compound	space group	case	method	remark	result	measured
tetragonal ZrTi4	I4/m, No. 87	(110) surface, 13.9 Å thick film	r²SCAN	-	mean NN distance 2.817 Å; film thickness t from the outermost nuclear positions 12.84 Å; shortest interatomic contact 2.754 Å	-
monoclinic Sr2SnS3	C2/c, No. 15	(100) surface, 12.6 Å thick film	GGA-PBEsol	-	calculated band gap 1.3 eV	-
Cs2TeCl4I2	I4/mmm	(101) surface, 6.3 Å film	HISS+SOC	-	calculated band gap 2.9 eV	-
orthorhombic FePd2Se2	Ibam, No. 72	-	r²SCAN	-	average DOS within approximately ±0.4 eV of the Fermi level 0.511 states/eV per atom; spin polarisation near the Fermi level -6.76 %; highest spin moment of any atom 1.774 Bohr magnetons	-
Pb4Cd2O4BrCl3	P1	-	HSE	doubtful: it includes the strain energy of another functional's geometry	mixing enthalpy with respect to C2/m Pb2CdO2Cl2 and C2/m Pb2CdO2Br2 1.149 meV atom⁻¹	-
trigonal NaLiCuF6	P312, No. 149	-	SevenNet-0 (machine-learned potential)	-	min. optical phonon freq. at Γ (imag. as negative) 71.32 cm-1	-
orthorhombic SrPt2In3	Cmcm, No. 63	(110) surface, 13.5 Å thick film	GGA-PBEsol	-	work function 2.7 eV	-
orthorhombic Ca2IrO4	Cmmm, No. 65	neutral O vacancy (4-fold site), vs. pure elements, 28 atoms/cell	GGA-PBEsol	-	defect formation energy 3.5 eV	-
tetragonal Sc4SiPS2	I-4m2, No. 119	(100) surface, 5.2 Å thick film	GGA-PBEsol	-	calculated band gap 0.0 eV	-
orthorhombic ScNiGa2	Cmcm, No. 63	-	r²SCAN	-	θ_D from elastic constants 431.7 K	-
monoclinic Y2Cu2O5	C2/m, No. 12	-	GGA-PBEsol	-	average DOS within approximately ±0.2 eV of the Fermi level 0.300 states/eV per atom; modulus of rigidity (Hill average) 59.43 GPa; modulus of elasticity (Hill average) 156.8 GPa; Poisson's ratio (Voigt–Reuss–Hill average) 0.319; polycrystalline longitudinal elastic wave velocity v_l 6.131 km/s; transverse elastic wave velocity in the polycrystal 3.160 km/s	-
tetragonal Ca2MgCu4Si3	P-4m2, No. 115	Bi at the Si position (4-fold site), 1 in every 12 substituted	r²SCAN	-	average DOS within approximately ±0.4 eV of the Fermi level 0.372 states/eV per atom	-
monoclinic CsZnInP2	C2/m, No. 12	(010) surface, 8.3 Å thick film	HSE	-	calculated band gap 1.3 eV	-
Sr2AuAl7	P4mm	Ga substituting for Al (site 1 of 5), 1 in 28	LDA	doubtful: it includes the strain energy of another functional's geometry	substitution energy -0.3 eV	-
CaScZnGa	F-43m	(110) surface, 7.3 Å film	HSE	doubtful: it includes the strain energy of another functional's geometry	E_surf 1.0 J m-2	-
Ag12AlSn3	P4/mmm	-	PET-OMAD-S (machine-learned potential)	-	formation energy per atom 0.0 eV per atom	-
triclinic TaNb3O10	P1, No. 1	S at the O position (site 2 of 10), 1 in every 20 substituted	HSE	doubtful: it includes the strain energy of another functional's geometry	substitution energy 4.2 eV	-
monoclinic Lu2Sc2HfN4	Cm, No. 8	-	LAK	-	average DOS within approximately ±0.4 eV of the Fermi level 0.335 states/eV per atom	-
cubic BaZrO3	Pm-3m, No. 221	Cr at the Zr position, 12.5% Cr doping	r²SCAN	-	total magnetic moment per cell 2 Bohr magnetons; highest spin moment of any atom 1.950 Bohr magnetons	-
Li2PdI6	-	Na at the Li position in a sheet, 1 in every 8 substituted	HSE	-	calculated maximum gap around the Fermi energy 1.483 eV; calculated HOMO-LUMO energy gap ΔE_HL 1.483 eV	-
orthorhombic Zr4Ag3AuZn8	Imm2, No. 44	-	HSEsol	doubtful: it includes the strain energy of another functional's geometry	mixing enthalpy with respect to Cmcm ZrAuZn2 and Cmcm ZrAgZn2 1.394 meV atom⁻¹	-
Sc2InS	R3m	(11-20) surface, 8.8 Å film	GGA-PBEsol	-	average DOS within approximately ±0.2 eV of the Fermi level 0.776 states/eV per atom	-
Mg3Ir2Ag	P4/mmm	(110) surface, 4.5 Å film	HSE	doubtful	work function 3.3 eV	-
InSnTe	-	Sb at the Sn position in a sheet, 1 in every 8 substituted	HSE	doubtful	work function 4.0 eV	-
Zn2SiO4 phase II	-	Be at the Zn position, 1 in every 8 substituted	HSE	-	calculated maximum gap around the Fermi energy 4.794 eV; calculated HOMO-LUMO energy gap ΔE_HL 4.794 eV	undoped Zn2SiO4 (willemite, R-3): band gap 5.4 eV
Sc2SbAsSTe5	-	ultrathin sheet	HSE	doubtful: it includes the strain energy of another functional's geometry	mixing energy relative to isostructural Sc2Sb2STe5 and Sc2As2STe5 sheets 7.193 meV atom⁻¹	-
tetragonal YFe4Si2	P42/mnm, No. 136	-	HSE	-	average DOS within approximately ±0.4 eV of the Fermi level 0.383 states/eV per atom; spin polarisation near the Fermi level -16.09 %; highest spin moment of any atom 2.795 Bohr magnetons	-
orthorhombic MgGaNO	Pca21, No. 29	(100) surface, 14.0 Å thick film	SOGGA	doubtful: it includes the strain energy of another functional's geometry	E_surf 1.6 J m-2	-
tetragonal La9AlSn2	P4/mmm, No. 123	-	GGA-PBEsol	-	average DOS within approximately ±0.4 eV of the Fermi level 1.174 states/eV per atom	-
Cu3InP2O8	C2/m	-	GGA-PBEsol	-	formation energy per atom -1.5 eV per atom	-
cubic HfTaAl4	F-43m, No. 216	neutral Al vacancy, vs. pure elements, 24 atoms/cell	r²SCAN	-	defect formation energy 0.6 eV	-
ScPdNiGa	F-43m	-	WC	-	average DOS within approximately ±0.4 eV of the Fermi level 0.593 states/eV per atom	-